DFT results

* Mn₀.₅Cd₀.₅Se in F-43m, configurationally random alloy: r2SCAN+rVV10 average magnitude of the local Mn spin moment (atomic spheres) 4.26 μB
* Sr0.875Ca0.125V3O7 in Pnma, random alloy: r2SCAN+U average magnitude of the local V spin moment (atomic spheres) 0.70 μB
* Ru₀.₇₅Cr₀.₂₅O₂ in P4₂/mnm, configurationally random alloy: r2SCAN+U average magnitude of the local Ru spin moment (atomic spheres) 0.94 μB, average magnitude of the local Cr spin moment (atomic spheres) 2.23 μB, average magnitude of the local O spin moment (atomic spheres) 0.08 μB
* Cr₀.₃₇₅Hf₀.₆₂₅O₂ in P2₁/c, configurationally random alloy: r²SCAN average magnitude of the local Cr spin moment (atomic spheres) 1.71 μB